Simulation summary

When the Σ3 (112) symmetric tilt grain boundary about the [11̄0] axis in CsCl-type NiAl, with Ni substituting for Al (with 2.49 solute atoms per square nanometre) is calculated with DFT (r2SCAN), the min. Ni-Al interatomic distance, d_min is 2.37 Å, the smallest distance between two Ni atoms is 2.48 Å and the normal expansion relative to the clean grain boundary is -0.06 Å.